Computed values

Boltzmann equation in r²SCAN+rVV10 run on monoclinic Sr₄SbI₅ (C2/m, monoclinic) finished: share of the lattice thermal conductivity that is tunnelling between modes at 300 K by the Boltzmann equation in r2SCAN = 12.61 %, ratio of the best direction's lattice thermal conductivity to the worst's at 300 K by the Boltzmann equation in r2SCAN = 2.28, lattice thermal conductivity in its worst direction at 300 K by the Boltzmann equation in r2SCAN = 0.55 W/(m K), mean width of the phonons, as a share of their frequency, at 300 K by the Boltzmann equation in r2SCAN = 3.21 %, mean lattice thermal conductivity at 300 K by the Boltzmann equation in r2SCAN = 0.83 W/(m K)
r²SCAN run on monoclinic Co₂Ir (Cm, monoclinic) finished: shear modulus = 121 GPa, Young's modulus = 314 GPa